* amorphous InGaO_x (In/Ga = 1/5), Ga atom (neighbours O at 1.82, 1.84, 1.89 and 1.91 Å; nearest metal Ga at 2.95 Å), melt-quench model no. 5, without defects: LAK ΔSCF on r²SCAN geometries (remark: not checked against measurements; a learned potential made the glass) core-level Ga 2p binding-energy shift (relative to its element's mean in the defect-free film) 0.08 eV
* amorphous phase of In-Ga-Zn-O with 3:2:1 cation stoichiometry, Ga atom (with a share of the trapped electrons; neighbours O at 1.88, 1.90 and 1.91 Å; nearest metal In at 2.68 Å; 1.76 Å from the defect) at an O vacancy (charge 0; the missing O was bonded to 1 In, 2 Ga and 1 Zn; nearest metals Ga at 1.8 Å, In at 1.8 Å, Zn at 2.5 Å, Ga at 2.5 Å and Ga at 3.5 Å): r²SCAN ΔSCF (remark: not checked against measurements; a learned potential made the glass) core-level Ga 2p binding-energy shift (relative to its element's mean in the defect-free film) -0.16 eV
* amorphous Ga2O3, Ga atom (neighbours O at 1.80, 1.84, 1.85 and 1.94 Å; nearest metal Ga at 2.96 Å; 2.4 Å from the defect) at interstitial H (charge +1; as a hydroxyl; nearest metals Ga at 2.3 Å, Ga at 2.4 Å, Ga at 2.4 Å, Ga at 2.5 Å and Ga at 2.9 Å): LAK ΔSCF on r²SCAN geometries (remark: not checked against measurements; a learned potential made the glass; without the cell's charged background, about 0.2 eV higher per unit of positive charge) core-level Ga 2p binding-energy shift (relative to its element's mean in the defect-free film) 0.00 eV
* InGaZnO$_{4}$ (amorphous), Ga atom (neighbours O at 1.83, 1.90 and 1.91 Å; H at 1.52 Å; nearest metal Zn at 2.85 Å; 1.52 Å from the defect) at an O vacancy holding one H (charge -1; as H on metal; the missing O was bonded to 1 In, 1 Ga and 1 Zn; nearest metals Zn at 1.7 Å, In at 1.9 Å, Ga at 2.3 Å, Ga at 2.6 Å and Ga at 3.1 Å): r²SCAN ΔSCF (remark: not checked against measurements; a learned potential made the glass; it may ionize in a larger cell; metals trap two of the electrons, and in HSE06 such forms are almost never as stable as charge +1; without the cell's charged background, about 0.2 eV higher per unit of positive charge) core-level Ga 2p binding-energy shift (relative to its element's mean in the defect-free film) -0.33 eV